DFT results

We ran HSE06+D3(BJ) on HfTaS2Se2 (space group Cm) and found that its DOS within ~0.2 eV of EF is 0.292 states/eV per atom.
We ran BEEF-vdW on YRh2Zn4(100) (space group P4_2/mnm, no. 136) (7.4 Å thin film) (remark: doubtful) and found that its DOS within ~0.2 eV of EF is 0.422 states/eV per atom.
When a 2D form of NbAsSe5 (space group P2_1/m, no. 11) (2 monolayers) is calculated with r²SCAN+D3(BJ) (remark: doubtful), the DOS within ~0.2 eV of EF is 0.327 states/eV per atom.
When SrScPt2Zn(100) (space group I-4m2, no. 119) (6.3 Å thin film) is calculated with HSE06, the DOS within ~0.2 eV of EF is 0.327 states/eV per atom.
When CrPt (space group P4/mmm, no. 123) is calculated with r2SCAN (remark: not the ground state), the DOS within ~0.2 eV of EF is 1.001 states/eV per atom, the mean Fermi velocity ⟨vF⟩ is 4.301 10⁵ m/s, the spin polarisation of the electronic states near the Fermi level is 53.38 % and the max. atomic spin moment ms is 2.515 μB. Experiment gives CrPt (CuAu (L1_0) type, P4/mmm) an ordered moment of 2.24 μB (for Cr, 298 K, neutron diffraction).
When In2PSb(010) (space group P2_1/m, no. 11) (5.5 Å thin film) is calculated with PBEsol, the DOS within ~0.2 eV of EF is 0.524 states/eV per atom.
We ran HSE06 on Pd8Si2P(110) (space group C2/m, no. 12) (7.7 Å thin film) and found that its DOS within ~0.2 eV of EF is 0.268 states/eV per atom.
When Ti5Si(100) (space group Cmmm, no. 65) (7.8 Å thin film) is calculated with HSE06, the DOS within ~0.2 eV of EF is 0.711 states/eV per atom.
We ran HSE12 on a (111)-oriented film of Y2Ni6B (approximately 9 Å thick, indexed in the unit cell of the ordered structure) and found that its DOS within ~0.2 eV of EF is 0.356 states/eV per atom.
When BaSr4Ca(110) (space group P4/mmm, no. 123) (6.7 Å thin film) is calculated with r2SCAN (remark: doubtful: the cells may differ in a second way, such as a distortion that only some of them made, so their differences needn't come from the stated change), the DOS within ~0.2 eV of EF is 1.403 states/eV per atom.
We ran PBEsol on a (10-10)-oriented film of Mn3Ga (thickness ≈ 9 Å, Zn substituted for the outermost Ga) (remark: doubtful) and found that its DOS within ~0.2 eV of EF is 0.973 states/eV per atom, its spin polarisation of the electronic states near the Fermi level is -20.48 % and its max. atomic spin moment ms is 2.363 μB.
We ran HISS on the (001) surface of Mg6Pt5Ag (space group P2/m) (6.8 Å film) (remark: doubtful) and found that its DOS within ~0.2 eV of EF is 0.259 states/eV per atom.